[r2SCAN meta-GGA] Nb5Ir in Cmmm: mean atoms-in-molecules (AIM) charge on Nb = 0.35 e, mean atoms-in-molecules (AIM) charge on Ir = -1.77 e
[r²SCAN+rVV10] TlCuUTe4 in P21/m: mean atoms-in-molecules (AIM) charge on Tl = 0.52 e, mean atoms-in-molecules (AIM) charge on Cu = 0.15 e, mean atoms-in-molecules (AIM) charge on U = 1.71 e, mean atoms-in-molecules (AIM) charge on Te = -0.59 e
[r²SCAN+rVV10] Cs3GaBr4 in Pmn21: mean atoms-in-molecules (AIM) charge on Cs = 0.84 e, mean atoms-in-molecules (AIM) charge on Ga = 0.60 e, mean atoms-in-molecules (AIM) charge on Br = -0.78 e
[r²SCAN+rVV10] Na3Tl3CaBr8 in R-3m: mean atoms-in-molecules (AIM) charge on Na = 0.87 e, mean atoms-in-molecules (AIM) charge on Tl = 0.68 e, mean atoms-in-molecules (AIM) charge on Ca = 1.56 e, mean atoms-in-molecules (AIM) charge on Br = -0.78 e
[r2SCAN meta-GGA] Nb2Cu2GeSi in P4mm: mean atoms-in-molecules (AIM) charge on Nb = 0.94 e, mean atoms-in-molecules (AIM) charge on Cu = -0.17 e, mean atoms-in-molecules (AIM) charge on Ge = -0.86 e, mean atoms-in-molecules (AIM) charge on Si = -0.68 e
[r2SCAN meta-GGA] La2PdCuGe4 in Amm2: mean atoms-in-molecules (AIM) charge on La = 1.54 e, mean atoms-in-molecules (AIM) charge on Pd = -0.82 e, mean atoms-in-molecules (AIM) charge on Cu = -0.30 e, mean atoms-in-molecules (AIM) charge on Ge = -0.49 e
[r²SCAN+rVV10] C10H40Mn2N10S6Sn2 in P-1: mean atoms-in-molecules (AIM) charge on N = -1.17 e, mean atoms-in-molecules (AIM) charge on H = 0.21 e, mean atoms-in-molecules (AIM) charge on Mn = 1.42 e, mean atoms-in-molecules (AIM) charge on Sn = 1.57 e, mean atoms-in-molecules (AIM) charge on C = 0.34 e, mean atoms-in-molecules (AIM) charge on S = -1.01 e
[r2SCAN meta-GGA] Mn3P4 in C2/m: mean atoms-in-molecules (AIM) charge on Mn = 0.76 e, mean atoms-in-molecules (AIM) charge on P = -0.57 e
[r2SCAN meta-GGA] CaMg5Au2 in Immm: mean atoms-in-molecules (AIM) charge on Ca = 1.42 e, mean atoms-in-molecules (AIM) charge on Mg = 1.15 e, mean atoms-in-molecules (AIM) charge on Au = -3.58 e
[r2SCAN meta-GGA] Zn2Ti2SnO7 in Cmc21: mean atoms-in-molecules (AIM) charge on Zn = 1.34 e, mean atoms-in-molecules (AIM) charge on Ti = 2.22 e, mean atoms-in-molecules (AIM) charge on Sn = 1.52 e, mean atoms-in-molecules (AIM) charge on O = -1.24 e
[r2SCAN meta-GGA] La2Pd4SnGe3 in P-4m2: mean atoms-in-molecules (AIM) charge on La = 1.62 e, mean atoms-in-molecules (AIM) charge on Pd = -0.78 e, mean atoms-in-molecules (AIM) charge on Sn = 0.25 e, mean atoms-in-molecules (AIM) charge on Ge = -0.12 e
[r2SCAN meta-GGA] ordered RuSb1.5P0.5 in Pm: mean atoms-in-molecules (AIM) charge on Ru = -0.23 e, mean atoms-in-molecules (AIM) charge on Sb = 0.23 e, mean atoms-in-molecules (AIM) charge on P = -0.24 e
[r²SCAN+rVV10] Y8PtSb3Te4 in R-3m: mean atoms-in-molecules (AIM) charge on Y = 1.73 e, mean atoms-in-molecules (AIM) charge on Pt = -2.57 e, mean atoms-in-molecules (AIM) charge on Sb = -1.83 e, mean atoms-in-molecules (AIM) charge on Te = -1.44 e
[r2SCAN meta-GGA] La3Pd2Pt7 in R-3m: mean atoms-in-molecules (AIM) charge on La = 1.63 e, mean atoms-in-molecules (AIM) charge on Pd = -0.24 e, mean atoms-in-molecules (AIM) charge on Pt = -0.63 e
[r2SCAN meta-GGA] Sr2TiPt4Ga3 in P-4m2: mean atoms-in-molecules (AIM) charge on Sr = 1.40 e, mean atoms-in-molecules (AIM) charge on Ti = 1.42 e, mean atoms-in-molecules (AIM) charge on Pt = -1.32 e, mean atoms-in-molecules (AIM) charge on Ga = 0.35 e
[r2SCAN meta-GGA] CuTi2O2(PO4)2 in P21/c: mean atoms-in-molecules (AIM) charge on Cu = 1.31 e, mean atoms-in-molecules (AIM) charge on Ti = 2.38 e, mean atoms-in-molecules (AIM) charge on P = 3.91 e, mean atoms-in-molecules (AIM) charge on O = -1.39 e
[r²SCAN+rVV10] Ba2MnScSe5 in Cmc21: mean atoms-in-molecules (AIM) charge on Ba = 1.44 e, mean atoms-in-molecules (AIM) charge on Mn = 1.09 e, mean atoms-in-molecules (AIM) charge on Sc = 1.80 e, mean atoms-in-molecules (AIM) charge on Se = -1.16 e
[r2SCAN meta-GGA] Mg4ZrTa3N8 in R-3m: mean atoms-in-molecules (AIM) charge on Mg = 1.73 e, mean atoms-in-molecules (AIM) charge on Zr = 2.19 e, mean atoms-in-molecules (AIM) charge on Ta = 2.29 e, mean atoms-in-molecules (AIM) charge on N = -2.00 e
[r2SCAN meta-GGA] LaAg7Zn5 in Imm2: mean atoms-in-molecules (AIM) charge on La = 1.55 e, mean atoms-in-molecules (AIM) charge on Ag = -0.27 e, mean atoms-in-molecules (AIM) charge on Zn = 0.07 e
[r²SCAN+rVV10] Ca2Ge2Bi in P4/mbm: mean atoms-in-molecules (AIM) charge on Ca = 1.38 e, mean atoms-in-molecules (AIM) charge on Ge = -1.13 e, mean atoms-in-molecules (AIM) charge on Bi = -0.49 e
[r2SCAN meta-GGA] SrCaPt2Zn in Imm2: mean atoms-in-molecules (AIM) charge on Sr = 1.32 e, mean atoms-in-molecules (AIM) charge on Ca = 1.38 e, mean atoms-in-molecules (AIM) charge on Pt = -1.39 e, mean atoms-in-molecules (AIM) charge on Zn = 0.07 e
[r2SCAN meta-GGA] Sr2Ni4SbAs3 in P-4m2: mean atoms-in-molecules (AIM) charge on Sr = 1.38 e, mean atoms-in-molecules (AIM) charge on Ni = -0.15 e, mean atoms-in-molecules (AIM) charge on Sb = -0.07 e, mean atoms-in-molecules (AIM) charge on As = -0.70 e
[r2SCAN meta-GGA] CuSiP2 in I-42d: mean atoms-in-molecules (AIM) charge on Cu = 0.31 e, mean atoms-in-molecules (AIM) charge on Si = 2.00 e, mean atoms-in-molecules (AIM) charge on P = -1.15 e
[r2SCAN meta-GGA] Mn4BiSb3 in Pmm2: mean atoms-in-molecules (AIM) charge on Mn = 0.63 e, mean atoms-in-molecules (AIM) charge on Bi = -0.48 e, mean atoms-in-molecules (AIM) charge on Sb = -0.68 e
[r²SCAN+rVV10] La7ZnCl12 in R-3: mean atoms-in-molecules (AIM) charge on La = 1.60 e, mean atoms-in-molecules (AIM) charge on Zn = -1.88 e, mean atoms-in-molecules (AIM) charge on Cl = -0.78 e
[r2SCAN meta-GGA] Ca2Ti3O8 in C2/m: mean atoms-in-molecules (AIM) charge on Ca = 1.63 e, mean atoms-in-molecules (AIM) charge on Ti = 2.32 e, mean atoms-in-molecules (AIM) charge on O = -1.28 e
[r2SCAN meta-GGA] Mn6Fe7 in R-3m: mean atoms-in-molecules (AIM) charge on Mn = 0.34 e, mean atoms-in-molecules (AIM) charge on Fe = -0.29 e
[r2SCAN meta-GGA] La6CoNiIn2 in P-1: mean atoms-in-molecules (AIM) charge on La = 1.07 e, mean atoms-in-molecules (AIM) charge on Co = -1.38 e, mean atoms-in-molecules (AIM) charge on Ni = -1.32 e, mean atoms-in-molecules (AIM) charge on In = -1.87 e
[r²SCAN+rVV10] Rb2SiOSe2 in C2/m: mean atoms-in-molecules (AIM) charge on Rb = 0.82 e, mean atoms-in-molecules (AIM) charge on Si = 2.81 e, mean atoms-in-molecules (AIM) charge on O = -1.69 e, mean atoms-in-molecules (AIM) charge on Se = -1.38 e
[r2SCAN meta-GGA] HfMnAl5 in P4/mmm: mean atoms-in-molecules (AIM) charge on Hf = 0.98 e, mean atoms-in-molecules (AIM) charge on Mn = -2.63 e, mean atoms-in-molecules (AIM) charge on Al = 0.33 e
[r2SCAN meta-GGA] MgHfZn11 in C2/m: mean atoms-in-molecules (AIM) charge on Mg = 1.56 e, mean atoms-in-molecules (AIM) charge on Hf = 1.38 e, mean atoms-in-molecules (AIM) charge on Zn = -0.27 e
[r2SCAN meta-GGA] Mg3Zn5 in Cmmm: mean atoms-in-molecules (AIM) charge on Mg = 1.54 e, mean atoms-in-molecules (AIM) charge on Zn = -0.92 e